{"compound": "La-Rh-Sn compound LaRhSn₂", "space_group": "R3̄m", "system": "Ag_{Rh}, 1-in-8 replacement", "method": "DFT (r2SCAN)", "substitutional energy [eV]": 1.0}
{"compound": "1T-PtS2", "space_group": "P-3m1", "system": "Sb substituting for S, 2.78% Sb", "method": "rVV10", "calculated HOMO-LUMO energy gap ΔEHL [eV]": 0.000}